compound	case	functional	remark	C_Q (e²qQ/h) of ¹¹⁵In [MHz]	quadrupolar asymmetry parameter ηQ
InGaZnO4 quenched into the amorphous state at 270 K ps⁻¹	In atom (bonded to 6 O; 3.28 Å from the defect) at interstitial H (charge +1; as a hydroxyl; nearest metals Ga at 2.4 Å, In at 2.6 Å, In at 2.8 Å, Zn at 2.9 Å and Ga at 3.1 Å)	r²SCAN	such values missed their lab check, which had only other elements; a learned potential made the glass	159	0.41